First-principles data

At the r2SCAN shifted to the HSE06 gap level, V2CaSr2O8 (#166) shows a n_⊥c (λ = 589 nm) of 1.99 and a RI at 589 nm (along c) of 2.02.
According to r2SCAN+U shifted to the HSE06 gap, PuUNa2Br8 (#10) has an index of refraction along b at a wavelength of 589 nm of 1.72, a refractive index at 589 nm in a direction 39° from the a axis of 1.76 and a refractive index at 589 nm at 42° to the c axis of 1.84.
At the r2SCAN shifted to the HSE06 gap level, ZnLiF4 (#14) shows a RI at 589 nm (along c) of 2.41, an index of refraction along b at a wavelength of 589 nm of 2.60 and a refractive index n at 589 nm for polarisation normal to (100) of 3.07.
At the r2SCAN shifted to the HSE06 gap level, Sr7H12At2 (#174) shows a n_⊥c (λ = 589 nm) of 2.12 and a RI at 589 nm (along c) of 2.09.
At the r2SCAN+rVV10 shifted to the HSE06 gap level, Li2PdBr6 (P-31m) shows a n_⊥c (λ = 589 nm) of 3.23 and a RI at 589 nm (along c) of 2.85.
According to r2SCAN shifted to the HSE06 gap, CsBaCO3F (#187) has a n_⊥c (λ = 589 nm) of 1.61 and a RI at 589 nm (along c) of 1.52.
According to r2SCAN shifted to the HSE06 gap, KCuTiS3 (P21/m) has a refractive index at 589 nm in a direction 28° from the a axis of 2.68, an index of refraction along b at a wavelength of 589 nm of 3.42 and a refractive index at 589 nm at 50° to the c axis of 3.98.
According to r2SCAN shifted to the HSE06 gap, IrSr2NaO6 (#14) has a refractive index at 589 nm at 61° to the c axis of 1.57, an index of refraction along b at a wavelength of 589 nm of 1.60 and a refractive index at 589 nm in a direction 26° from the a axis of 2.95.
According to r2SCAN shifted to the HSE06 gap, Ca6AsP2N (#14) has a refractive index at 589 nm at 3° to the c axis of 3.17, an index of refraction at 589 nm approximately perpendicular to the bc-plane of 3.26 and an index of refraction along b at a wavelength of 589 nm of 3.41.
At the r2SCAN+rVV10 shifted to the HSE06 gap level, BiTm2Rb3Te6 (#12) shows a refractive index at 589 nm normal to the ab plane of 2.78, an index of refraction along b at a wavelength of 589 nm of 3.14 and an index of refraction for a-polarized light (589 nm) of 3.14.
At the r2SCAN shifted to the HSE06 gap level, PuK4O5 (#2) shows a refractive index at 589 nm in a direction 28° from the a axis of 1.84, a RI at 589 nm (vibration direction 36° from b) of 1.92 and a refractive index at 589 nm at 19° to the c axis of 2.36.
At the r2SCAN+U shifted to the HSE06 gap level, Co3AsO8 (C2/m) shows a RI at 589 nm (along c) of 2.62, a refractive index n at 589 nm for polarisation normal to (100) of 2.74 and an index of refraction along b at a wavelength of 589 nm of 2.84.
At the r2SCAN+rVV10 shifted to the HSE06 gap level, OsSrLi2Cl8 (#2) shows a refractive index at 589 nm at 3° to the c axis of 1.89, a RI at 589 nm (vibration direction 46° from b) of 1.95 and a refractive index at 589 nm in a direction 41° from the a axis of 2.14.
At the r2SCAN+rVV10 shifted to the HSE06 gap level, Na3ZnIn3Cl8 (R-3m) shows a n_⊥c (λ = 589 nm) of 2.00 and a RI at 589 nm (along c) of 2.02.
According to r2SCAN+U+rVV10 shifted to the HSE06 gap, MoLiKCl6 (#9) has a refractive index at 589 nm in a direction 32° from the a axis of 1.89, an index of refraction along b at a wavelength of 589 nm of 1.91 and a refractive index at 589 nm at 32° to the c axis of 1.97.
At the r2SCAN shifted to the HSE06 gap+SOC level, Rb2PtC2 (P-3m1) shows a n_⊥c (λ = 589 nm) of 2.07 and a RI at 589 nm (along c) of 4.90.
At the r2SCAN shifted to the HSE06 gap level, AgPd2F6 (C2/m) shows a refractive index n at 589 nm for polarisation normal to (100) of 1.31, a RI at 589 nm (along c) of 1.83 and an index of refraction along b at a wavelength of 589 nm of 3.30.
According to r2SCAN+rVV10 shifted to the HSE06 gap, Ac4N2Se2S (#12) has an index of refraction along b at a wavelength of 589 nm of 2.66, a refractive index at 589 nm at 10° to the c axis of 2.69 and a refractive index at 589 nm in a direction 30° from the a axis of 2.77.
According to r2SCAN shifted to the HSE06 gap, LiH3Se2O6 (#7) has an index of refraction along b at a wavelength of 589 nm of 1.77, a refractive index at 589 nm approximately along c* of 1.79 and a refractive index at 589 nm in a direction 6° from the a axis of 1.83.
According to r2SCAN+rVV10 shifted to the HSE06 gap, Nb2OF8 (P2/c) has a refractive index at 589 nm approximately along c* of 1.63, an index of refraction along b at a wavelength of 589 nm of 1.67 and a refractive index at 589 nm in a direction 4° from the a axis of 1.74.
At the r2SCAN+rVV10 shifted to the HSE06 gap level, PtKCsP2 (#63) shows an index of refraction for a-polarized light (589 nm) of 2.84, an index of refraction along b at a wavelength of 589 nm of 3.42 and a RI at 589 nm (along c) of 4.66.
At the r2SCAN+rVV10 shifted to the HSE06 gap level, CuN3 (#141) shows a n_⊥c (λ = 589 nm) of 2.48 and a RI at 589 nm (along c) of 3.72.
According to r2SCAN+rVV10 shifted to the HSE06 gap, Ag3RbCs2Sb2 (#166) has a n_⊥c (λ = 589 nm) of 3.42 and a RI at 589 nm (along c) of 3.53.
At the r2SCAN+rVV10 shifted to the HSE06 gap level, AsPS3 (Ima2) shows an index of refraction for a-polarized light (589 nm) of 2.68, an index of refraction along b at a wavelength of 589 nm of 2.42 and a RI at 589 nm (along c) of 2.53.
According to r2SCAN shifted to the HSE06 gap+SOC, FrGeAt3 (R3m) has a n_⊥c (λ = 589 nm) of 2.94 and a RI at 589 nm (along c) of 2.74.
At the r2SCAN shifted to the HSE06 gap level, Ta2O5 (C2) shows an index of refraction along b at a wavelength of 589 nm of 2.20, a refractive index at 589 nm in a direction 15° from the a axis of 2.34 and a refractive index at 589 nm at 43° to the c axis of 2.48. In the lab, Ta2O5 (phase not stated) shows a refractive index of 2.28 (at 400 nm).
According to r2SCAN shifted to the HSE06 gap+SOC, Ca3PbBr6Cl2 (C2/m) has a refractive index at 589 nm at 22° to the c axis of 1.92, a refractive index at 589 nm in a direction 18° from the a axis of 1.97 and an index of refraction along b at a wavelength of 589 nm of 1.97.
At the r2SCAN+U shifted to the HSE06 gap level, WMnCeNaO6 (#160) shows a n_⊥c (λ = 589 nm) of 2.23 and a RI at 589 nm (along c) of 2.27.
At the r2SCAN+rVV10 shifted to the HSE06 gap level, BaGeSe3 (P21/c) shows a refractive index n at 589 nm for polarisation normal to (100) of 2.61, an index of refraction along b at a wavelength of 589 nm of 2.62 and a RI at 589 nm (along c) of 2.98.
According to r2SCAN+U shifted to the HSE06 gap, NiLiNa3TeO6 (#5) has a refractive index at 589 nm approximately along c* of 1.77, a refractive index at 589 nm in a direction 4° from the a axis of 1.82 and an index of refraction along b at a wavelength of 589 nm of 1.82.
According to r2SCAN shifted to the HSE06 gap, AgHoS2 (#92) has a n_⊥c (λ = 589 nm) of 2.71 and a RI at 589 nm (along c) of 2.64.
According to r2SCAN shifted to the HSE06 gap, CuMg14AlO16 (Pmmm) has an index of refraction for a-polarized light (589 nm) of 1.73, an index of refraction along b at a wavelength of 589 nm of 1.71 and a RI at 589 nm (along c) of 1.72.